First-principles data

crystal	space group	case	theory	effective mass of electrons [m_e]
AlGaMg2O8Sc2	No. 6	+1.6% uniaxial strain along [100], other dimensions held	LDA	0.45